According to r2SCAN meta-GGA, LaHfNi2Ge2 (space group P-3m1) (on the lattice of LaTiNi2Ge2) has a phonon-limited basal-plane resistivity at 300 K of 39.62 μΩ cm, a phonon contribution to the c-axis resistivity at 300 K of 45.74 μΩ cm, an electron-phonon coupling constant λ of 0.473 and an average distance an electron travels between collisions at 300 K of 5.333 nm.
At the DFT (PBEsol) level, MgCd2ZnO4 (space group Amm2) shows a formation enthalpy of -1.51 eV per atom.
According to HSE06+D3(BJ), MoS5SeW2 (space group Cm, no. 8) (remark: doubtful) has an effective mass of electrons of 0.50 m_e.
At the r2SCAN meta-GGA level, As2B3GaSb2 (space group Cm, no. 8) (+2% [010] uniaxial strain, lateral dimensions fixed) (remark: doubtful: differences from other cells or methods may come from unequal k-meshes, smearings or other settings) shows a lowest zone-center optical phonon frequency (negative if imaginary) of 48.10 1/cm.
According to DFT (PBEsol), CaFeOS (space group P21, no. 4) ((100) plane strained biaxially by -1.2%) has a maximum phonon frequency at Γ (simulation cell) of 592.4 1/cm, a largest single-site spin moment (m_max) of 2.741 μB, a strain-induced change in total energy of 2.101 meV/atom and an avg. in-plane stress (+ = tension) of -1.683 GPa.
According to HSE06+D3(BJ), ZnN6 (space group P21/c) (+0.5% biaxial strain in the (100) plane) has a computed direct band gap of 5.343 eV.
According to SevenNet-l3i5 (machine-learned potential), CuSr (space group R-3m, no. 166) (-3% uniaxial deformation along [0001]) (remark: without LO-TO splitting) has a highest-frequency Γ mode without LO–TO splitting of 195 1/cm.
According to MACE-MPA-0 (machine-learned potential), CaHf2Pt3 (space group P4/mmm, no. 123) (remark: without LO-TO splitting) has a highest-frequency Γ mode without LO–TO splitting of 159 1/cm.
At the MVS level, P2ScTa (space group I41/amd, no. 141) shows an electronic density of states near the Fermi level (within about 0.2 eV) of 0.445 states/eV per atom.
At the DFT (PBEsol) level, ordered ZnSiP0.5As1.5 (space group C2, no. 5) (remark: doubtful) shows a mean electronic dielectric constant ε∞ of 12.38 and an orientationally averaged refractive index in the long-wavelength limit of 3.518.
According to r2SCAN meta-GGA, In2AlBAs4 (space group Amm2) (on the lattice of In2AlBP4) (remark: doubtful: the result may have an error that comes from the set-up or the analysis) has an average distance from the As site to its first coordination shell of 2.268 Å.
According to r2SCAN meta-GGA, GaGeScZn (space group Pmmm, no. 47) has an electronic density of states near the Fermi level (within about 0.2 eV) of 0.379 states/eV per atom, an average band velocity magnitude at EF of 6.914 10⁵ m/s, a directionally averaged bare plasma frequency of 6.813 eV and a direction-averaged ρλ of 9.793 10⁻¹⁶ Ω m².